Computed values

r²SCAN+rVV10 run on Pb(NO3)F (Amm2) finished: calculated density = 5.79 g/cm^3, signed distance to the hull of all other phases (positive above) = 24 meV/atom, cohesion energy = 4.02 eV atom⁻¹
DFT-r2SCAN run on LuYO2Te (P4/nmm) finished: calculated density = 7.55 g/cm^3, signed distance to the hull of all other phases (positive above) = 9 meV/atom, cohesion energy = 6.48 eV atom⁻¹
r²SCAN+rVV10 run on NiSO4 (Cmcm) finished: calculated density = 4.10 g/cm^3, cohesion energy = 4.69 eV atom⁻¹ [expt.: density 4.01 g/cm³ (orthorhombic, 298 K)]
r²SCAN+rVV10 run on cesium aluminum telluride (CsAlTe2) (I-4m2) finished: calculated density = 4.79 g/cm^3, signed distance to the hull of all other phases (positive above) = 62 meV/atom, cohesion energy = 3.32 eV atom⁻¹
DFT-PBEsol run on actinium ruthenium hydride (AcRuH3) (Pm-3m) finished: calculated density = 9.73 g/cm^3, DOS at E_F = 0.32 per eV per atom
DFT-r2SCAN run on beryllium zinc silicide (BeZnSi) (F-43m) finished: calculated density = 3.91 g/cm^3, cohesion energy = 3.07 eV atom⁻¹, DOS at E_F = 0.158 per eV per atom
DFT-r2SCAN run on Li2GeF6 (P-31m) finished: calculated density = 3.85 g/cm^3, cohesion energy = 4.32 eV atom⁻¹
DFT-r2SCAN run on SrMg2Pt2 (I4/mmm) finished: calculated density = 8.10 g/cm^3, signed distance to the hull of all other phases (positive above) = -11 meV/atom, cohesion energy = 4.17 eV atom⁻¹, DOS at E_F = 0.36 per eV per atom
r²SCAN+rVV10 run on CsK2As7P4 (P1) finished: calculated density = 3.39 g/cm^3, signed distance to the hull of all other phases (positive above) = 43 meV/atom, cohesion energy = 3.05 eV atom⁻¹
DFT-r2SCAN run on tin tungsten oxide (SnWO4) (C2/c) finished: calculated density = 6.82 g/cm^3, signed distance to the hull of all other phases (positive above) = 75 meV/atom, cohesion energy = 5.71 eV atom⁻¹
DFT-r2SCAN run on tungsten phosphide (WP) (P63/mmc) finished: calculated density = 12.35 g/cm^3, cohesion energy = 6.02 eV atom⁻¹, DOS at E_F = 0.354 per eV per atom [expt.: WP (Pnma): density 12.365 g/cm³ (X-ray)]
DFT-r2SCAN run on Ca3TlN (Pm-3m) finished: calculated density = 4.73 g/cm^3, signed distance to the hull of all other phases (positive above) = 27 meV/atom, cohesion energy = 3.39 eV atom⁻¹, DOS at E_F = 0.55 per eV per atom
DFT-r2SCAN run on Sc-Rh-In compound ScRh4In3 (Im-3m) finished: calculated density = 10.15 g/cm^3, signed distance to the hull of all other phases (positive above) = 3 meV/atom, cohesion energy = 4.85 eV atom⁻¹, DOS at E_F = 0.44 per eV per atom
r²SCAN+rVV10 run on ZrGeSb (P4/nmm) finished: calculated density = 7.54 g/cm^3, cohesion energy = 4.96 eV atom⁻¹, DOS at E_F = 0.31 per eV per atom
r²SCAN+rVV10 run on Li3PCl6 (R3) finished: calculated density = 1.65 g/cm^3, signed distance to the hull of all other phases (positive above) = 100 meV/atom, cohesion energy = 3.15 eV atom⁻¹
DFT-r2SCAN run on LiSr4B3N6 (Im-3m) finished: calculated density = 3.81 g/cm^3, signed distance to the hull of all other phases (positive above) = -39 meV/atom, cohesion energy = 5.28 eV atom⁻¹ [expt.: density 3.797 g/cm³ (cubic, X-ray density)]